Computed values

* hexagonal WCrB (P-62m): GGA-PBE bulk modulus 318 GPa
* hexagonal ScNi5 (P6/mmm): r²SCAN bulk modulus 177 GPa
* tetragonal KBaRe2O6 (P4/mmm), NSP calculation: r²SCAN bulk modulus 216 GPa
* hexagonal PtNbSe2 (P63/mmc): r²SCAN bulk modulus 111 GPa
* tetragonal LaAu2Ge2 (I4/mmm), NSP calculation: r²SCAN bulk modulus 100 GPa
* orthorhombic Pd6PtHg2Tl (Cmmm): r²SCAN bulk modulus 150 GPa
* rhombohedral Li2EuIn2Ge2 (R-3m): r2SCAN+rVV10 bulk modulus 49 GPa
* hexagonal RbAlSiO4 (P63): r2SCAN+rVV10 bulk modulus 69 GPa
* monoclinic LiBO2 (C2/c): r2SCAN+rVV10 bulk modulus 74 GPa
* orthorhombic Li4PdN2 (Immm): r²SCAN bulk modulus 51 GPa
* monoclinic RbNaCu2O4 (P21/m): r2SCAN+rVV10 bulk modulus 41 GPa
* B2 MgAu (Pm-3m): GGA-PBE bulk modulus 82 GPa
* cubic YPd2 (Fd-3m): r²SCAN bulk modulus 131 GPa
* orthorhombic Y2CuGe6 (Amm2): r²SCAN bulk modulus 89 GPa
* GdBe2Si2 (I4/mmm): r²SCAN bulk modulus 100 GPa
* GdZrSb (I4/mmm): r²SCAN bulk modulus 79 GPa